DFT results

Crystal & Symmetry & System & Method & Remark & Result & expt. \\
\hline
ordered Hf₀.₈Zr₀.₂S₂ & C2/m, No. 12 & - & SevenNet-0+D3(BJ) (machine-learned potential) & - & Hill shear modulus 24.97 GPa; Young's modulus (Voigt–Reuss–Hill average) 63.29 GPa; Poisson's ratio νH in the Hill approximation 0.267 & - \\
vacancy-ordered double perovskite Cs₂TeCl₆(111) slab & - & 12.1 Å film & SevenNet-l3i5 (machine-learned potential) & - & surface energy σ 0.03 J m-2 & - \\
ordered Cd₀.₄Zn₀.₆O & Cm, No. 8 & chlorine-on-oxygen substitution (Cl_O) (site 2 of 5), 1 in 15 & DFT (PBE) & - & lattice parameter a 11.64 Å; lattice parameter b 3.419 Å; unit-cell parameter c 8.521 Å; mean dopant-site bond length (CN = 4) 2.558 Å; per-atom volume change ΔV/V0 3.870 % & - \\
α-cristobalite GeO2 & P41212 & - & DFT (PBE) & - & formation energy from the elements -1.61 eV per atom & GeO2 (amorphous): formation enthalpy -128.3 kcal/mol (298 K, glass) \\
AuIn(110) slab & P4/mmm, No. 123 & 13.0 Å film & PET-OMAD-S (machine-learned potential) & - & surface energy σ 0.46 J m-2 & - \\
CrSi2 & I4/mmm & (110) surface, 6.5 Å film & DFT (PBEsol) & doubtful & work function Φ 4.35 eV & CrSi2 (P6222): work function 3.7 eV \\
ordered SnTe₀.₅SSe₀.₅ & Cm, No. 8 & free-standing 2D crystal, 1 layer & PBE+D3(BJ) & - & cleaving energy 0.36 J m-2 & - \\
VAl₃O₆ & R3, No. 146 & neutral missing vanadium atom (Va_V), 40-atom cell & DFT (PBE) & - & total spin magnetic moment of the cell 2.999 Bohr magnetons; largest on-site spin moment 0.987 Bohr magnetons & - \\
BeFeNiSi & F4̄3m, No. 216 & - & DFT (PBEsol) & - & mean atomic volume 9.6 A^3/atom & - \\
Y₄CdAs₄S(112̄0) slab & R3m, No. 160 & 6.8 Å film & DFT-LDA & - & calculated energy gap 0.71 eV & - \\
tetragonal MoGe₂ & - & under +1% of biaxial strain in the (001) plane & optB88-vdW & - & DOS near EF (about ±0.4 eV) 0.246 states/eV per atom & - \\
MgCuAs(001) slab & P4/nmm, No. 129 & 12.6 Å film & SevenNet-l3i5 (machine-learned potential) & - & surface energy σ 0.48 J m-2 & - \\
brucite MgH2O2 & P-3m1 & sheet, 1 layer & HSE06@PBE & - & E_vac − E_CBM 0.99 eV & - \\
ordered Sc₀.₆In₀.₄N & Immm, No. 71 & - & MACE-MPA-0 (machine-learned potential) & - & Hill shear modulus 119.0 GPa; Young's modulus (Voigt–Reuss–Hill average) 292.1 GPa; Poisson's ratio νH in the Hill approximation 0.227; polycrystalline longitudinal sound velocity 7.501 km/s; transverse acoustic velocity vT in polycrystalline form 4.456 km/s; θD^el 641.0 K & - \\
AlCu(101̄0) slab & R3̄m, No. 166 & 6.3 Å film & PBE+rVV10L & - & work function Φ 4.34 eV & - \\
ordered RuCl₁.₅Br₁.₅ & Amm2, No. 38 & iron-on-ruthenium substitution (Fe_Ru), 1 in 8 & HSEsol & - & total spin magnetic moment of the cell 4 Bohr magnetons; largest on-site spin moment 4.008 Bohr magnetons & - \\